Simulation summary

| compound | space group | theory | G0W0-corrected r2SCAN minimum direct band gap [eV] | r2SCAN-based G0W0 direct–fundamental gap difference [eV] |
|---|---|---|---|---|
| cubic yttrium pyrosilicate | Fd-3m, cubic | G0W0@r²SCAN | 7.78 | 0.12 |
| Mg4HgS5 | R3m | G0W0@r²SCAN | 2.69 | 0.00 |